Calculations on KCuO2 (Cmcm, orthorhombic) (temperature: 300, mass of: K, mass: 12.0) with Boltzmann equation in r2SCAN+U, with K's mass set to 12 yield a coherence fraction κC/κL at room temperature (r2SCAN+U, BTE, one element's mass changed) of 3.46 %, a four-phonon scattering fraction for heat-carrying phonons at room temperature (BTE, r2SCAN+U, one element's mass changed) of 15.6 %, a phonon MFP at 50% κL accumulation at room temperature from the r2SCAN+U BTE with the atomic mass of one element modified of 16.1 nm, a lattice thermal conductivity along the a axis at room temperature from the Boltzmann transport equation using r²SCAN+U, with the mass of one element altered of 2.38 W/m-K, a b-axis lattice thermal conductivity κl at room temperature from Boltzmann transport theory in r2SCAN+U, with one element assigned a different mass of 4.08 W/m-K and a phonon thermal conductivity in the c direction at room temperature from the BTE with r2SCAN+U force constants and an artificial mass for one element of 17.38 W/m-K.